With r2SCAN meta-GGA, we obtain for CoFe4In4Ir3Ti4 (space group #215) (remark: doubtful: the cell and its end members may not have kept one structure) a mixing energy relative to TiFeIrIn and TiFeCoIn in the F-43m structure of -28.65 meV/atom.
With RPA@r2SCAN, we obtain for Ti2Fe2CoIrIn2 (space group P-4m2) a mixing energy relative to TiFeIrIn and TiFeCoIn in the F-43m structure of 4.534 meV/atom.